Computed values

According to r2SCAN, Y2Zr2N3 (C2/m) has a formation energy of -1.6 eV per atom.